According to LAK, C5H13Cl3N2Cd (P2_1) has a harmonic mean of the directional hole effective masses of 3.221 mₑ.

At the PBEsol level, Tl4AsP3S8Se8 (C2) shows a harmonic mean of the directional hole effective masses of 0.510 mₑ.

According to r2SCAN, InGaB2N4 (P3m1) has a harmonic mean of the directional hole effective masses of 0.612 mₑ and a median optical excitation energy of 8.044 eV.

At the PBEsol level, MgV2O5 (Cmcm) (-1.2% strain applied along the [001] axis) shows a harmonic mean of the directional hole effective masses of 3.781 mₑ, a maximum local spin moment of 0.983 μ_B, a strain energy per atom of 0.695 meV/atom and a uniaxial stress (tension positive) of -1.320 GPa.

At the PBEsol level, BaAl2Ga2O7 (P63/m) (at 6 GPa) shows a harmonic mean of the directional hole effective masses of 2.136 mₑ.

At the mBEEF level, ScZrTaO6 (P4_2nm) (shear strain of +1.5% between the [001] and [110] directions) shows a harmonic mean of the directional hole effective masses of 2.149 mₑ.

At the HSE06+D3(BJ) level, C6H9N5Pd (P-1) (under 2 GPa pressure) (remark: doubtful) shows a harmonic mean of the directional hole effective masses of 3.136 mₑ.

At the r2SCAN level, wurtzite-stannite Cu2ZnGeS4 (Pmn2_1) shows a harmonic mean of the directional hole effective masses of 0.524 mₑ.

At the WC level, Li4HfS4 (I-42m) shows a harmonic mean of the directional hole effective masses of 1.469 mₑ, a Hill shear modulus of 12.24 GPa, a Young's modulus (Voigt–Reuss–Hill average) of 31.52 GPa, a C11 of 58.72 GPa and a C12 of 13.01 GPa.

According to PBEsol, cubic perovskite KMnCl3 has a harmonic mean of the directional hole effective masses of 0.985 mₑ and a maximum local spin moment of 4.158 μ_B. When KMnCl3 (β, Pnma) is measured, the ordered moment is 3.78 μB (for Mn, spiral magnetic structure).

At the r²SCAN+D3(BJ) level, WSSe (P-6m2) ((0001)-plane biaxial strain: -1%) shows a harmonic mean of the directional hole effective masses of 0.754 mₑ, a strain energy per atom of 3.479 meV/atom and an avg. in-plane stress (+ = tension) of -2.870 GPa.

At the N12 level, CaBiSe2Br (C2/m) ((001)-plane biaxial strain: +0.75%) shows a harmonic mean of the directional hole effective masses of 2.138 mₑ.

According to r²SCAN+D3(BJ), C6H4BBrO2 (C2/c) (-2.25% biaxial strain in the (001) plane, other dimensions held) (remark: doubtful) has a harmonic mean of the directional hole effective masses of 2.866 mₑ.

At the rVV10 level, Ge2H8NO2P (P21/c) (remark: doubtful: it relaxed to a cell whose proportions differ from the given one's by over 8%) shows a harmonic mean of the directional hole effective masses of 6.347 mₑ, a Hill shear modulus of 6.17 GPa, a Young's modulus (Voigt–Reuss–Hill average) of 15.56 GPa and a VRH Poisson's ratio of 0.261.

At the r²SCAN-L level, Pb2HgSn3S6 (C2/m) shows a harmonic mean of the directional hole effective masses of 0.423 mₑ and a median optical excitation energy of 2.653 eV.

According to LDA, C4H8N3O4As (P1) (under 0.5 GPa pressure) (remark: doubtful) has a harmonic mean of the directional hole effective masses of 4.220 mₑ.

At the LDA level, TaCoSi (F-43m) shows a harmonic mean of the directional hole effective masses of 0.645 mₑ, a Hill shear modulus of 125.4 GPa, a Young's modulus (Voigt–Reuss–Hill average) of 318.4 GPa, a ΔE relative to Pnma of 72.63 meV/atom and a VRH Poisson's ratio of 0.270.

At the PBEsol level, Zn6SSe2Te3 (Pm) shows a harmonic mean of the directional hole effective masses of 0.207 mₑ.

At the PBEsol level, cristobalite-type GeO2 (P4_12_12) ((100)-plane biaxial strain: +0.8%) shows a harmonic mean of the directional hole effective masses of 2.773 mₑ, a strain energy per atom of 0.040 meV/atom and an avg. in-plane stress (+ = tension) of 0.398 GPa.

According to PBEsol, NaCd2AlTe4 (I-42m) has a harmonic mean of the directional hole effective masses of 0.288 mₑ, a Hill shear modulus of 9.64 GPa, a Young's modulus (Voigt–Reuss–Hill average) of 26.39 GPa, a C11 of 47.02 GPa and a C12 of 29.75 GPa.

At the vdW-DF2 level, H5AsCl2 (Imm2) (remark: doubtful) shows a harmonic mean of the directional hole effective masses of 3.513 mₑ.

At the PBEsol level, KAg2PCl6 (R3) ((0001) in-plane biaxial strain of +3%, no out-of-plane cell relaxation) shows a harmonic mean of the directional hole effective masses of 2.403 mₑ, a strain energy per atom of 3.355 meV/atom and an avg. in-plane stress (+ = tension) of 0.674 GPa.

At the rSCAN level, Mg2CdZnS4 (Cm) shows a harmonic mean of the directional hole effective masses of 0.534 mₑ.

At the r2SCAN level, ZrHgS2 (R-3m) shows a harmonic mean of the directional hole effective masses of 0.942 mₑ.